Calculated properties

We ran HSE06+D3 on a sheet of GaSe (two layers, parallel, Se over Se) and found that its calculated bandgap energy is 2.48 eV.